With r2SCAN+rVV10, we obtain for a surface O atom (bonded to H and Si, and to Al of the adsorbate; donating an H bond to O; 0.1 Å below the adsorbate-free surface's top heavy atom) beside the adsorbed product of the step O-H* + AlMe2Cl → O-AlMeCl* + CH4 on silanol-terminated SiO2 (α-cristobalite, (101) face) with 4.9 single ≡Si–OH sites per nm² (at a coverage of 0.61/nm²) (remark: the product may have lower forms) an internuclear distance of the oxygen-hydrogen bond of 0.98 angstrom, an internuclear distance of the oxygen-silicon bond of 1.69 angstrom, an oxygen–aluminum bond distance to the adsorbate of 1.95 angstrom and a length of the hydrogen bond donated to oxygen, measured between H and the acceptor of 2.15 angstrom.